DFT results

Ti6Ni7 [R-3m] by r²SCAN → incompressibility 179 GPa
KMgInCl6 [P-31c] by r2SCAN+rVV10 → principal component of the electric field gradient at the chlorine site 9.58 ×10²¹ V/m², asymmetry parameter η of the Cl EFG tensor 0.81, Cl quadrupolar coupling constant C_Q (absolute value) 18.9 MHz, max. NQR freq. (Cl) 10.4 MHz
SrPdCu2 [Pmmn] by r²SCAN → principal component of the electric field gradient at the strontium site -5.25 ×10²¹ V/m², asymmetry parameter η of the Sr EFG tensor 0.80, Sr quadrupolar coupling constant C_Q (absolute value) 38.7 MHz, max. NQR freq. (Sr) 6.11 MHz, principal component of the electric field gradient at the palladium site 5.39 ×10²¹ V/m², asymmetry parameter η of the Pd EFG tensor 0.10
C5NCl5 [Pc] by r2SCAN+rVV10 shifted to the HSE06 gap → n(0) 1.87, high-frequency dielectric constant ε_∞ 3.51, refractive index n (λ = 589 nm) 1.93, long-wavelength birefringence 0.297, birefringence (λ = 589 nm) 0.335, V-number 21